Crystal & Symmetry & Functional & Calculated electronic band gap [eV] \\
\hline
Nb2CrBC2 & Cmcm & r²SCAN & 0.00 \\